DFT results

compound & system & method & remark & result \\
\hline
vanadium at the Σ5 (310)[001] symmetric tilt grain boundary in fcc copper & A = 0.81 nm² per solute & r2SCAN meta-GGA & not checked against measurements & free-surface segregation energy, ΔE_seg^FS, relative to substitutional solute in bulk Cu, for the lowest-energy site on either fracture surface (negative = segregation favored) -0.14 eV \\
Cr dopant at the coincident-lattice interphase boundary between Cu(111) and body-centred cubic Ta(110) & one solute per 0.78 nm² of interface, lattice-matched at 14:10 surface cells with a 10.2° twist, mismatch strain of 3.1% and -2.7% taken up by Ta & r2SCAN meta-GGA & not checked against measurements; an idealized interface, with no sites tried inside the Ta; the conductor would break within itself first & solute segregation energy from a bulk Cu substitutional site to the Ta fracture surface (negative = favourable) -0.13 eV \\
Ta at the coincidence interface of Cu(111) with Ta-terminated trigonal Ta2N(0001) & one solute atom per 0.72 nm², matched at 13:9 surface cells, rotated by 13.9°, Ta2N strained by -1.2% and -1.2% & r2SCAN meta-GGA & not checked against measurements; an idealized interface, with no sites tried inside the Ta2N; the conductor would break within itself first & fracture-surface segregation energy of a solute in Cu, from a bulk substitutional site to the Cu fracture surface, negative if bound -0.26 eV \\
Zn at the coincidence interface of Cu(111) with Ta-terminated rock-salt TaN(111) & one solute atom per 0.72 nm², matched at 13:9 surface cells, rotated by 13.9°, TaN strained by -2.3% and -2.3% & r2SCAN meta-GGA & not checked against measurements; an idealized interface, with no sites tried inside the TaN; the partner has distorted; the conductor would break within itself first & E_seg,FS (solute, bulk Cu substitutional site to TaN fracture surface, negative if bound) -0.28 eV \\
Br at the coincidence interface of Cu(111) with β-Si3N4(0001) & one solute atom per 0.50 nm², matched at 9:1 surface cells, rotated by 0°, Si3N4 strained by -0.3% and -0.3% & r2SCAN meta-GGA & not checked against measurements; an idealized interface, with no sites tried inside the Si3N4; may not be fully relaxed; the conductor would break within itself first; the fracture surfaces are metastable & fracture-surface segregation energy of a solute in Cu, from a bulk substitutional site to the Cu fracture surface, negative if bound -4.69 eV \\